Simulation summary

* reaction NiCp(NO)* → Ni(cyclo[CCHCHCHCH])(NO)* + H* on Ni/Si-terminated NiSi(111) precovered with 5.2 Cl per nm², simulation cell of 1.16 nm² in the surface plane: RPBE//rev-vdW-DF2 (remark: the layer rearranges into a higher form than its reference, and a lower one may exist; the barrier may be too high, as the path starts above the reactants' lowest state; the search may have missed a lower arrangement of the layer; the reactant is unbound in this method, so this means little) activation barrier from the adsorbed reactant 2.36 eV
* reaction MoO2(acac)2* → MoO2(CH3C(O)CC(CH3)O)(acac)* + H* on Mo(110) precovered with 4.6 H per nm², 1.75 nm² cell, acac: acetylacetonate: rev-vdW-DF2 (remark: this method missed its lab check on clean surfaces' barriers; an adsorbed state may be short-lived) activation barrier from the adsorbed reactant 0.70 eV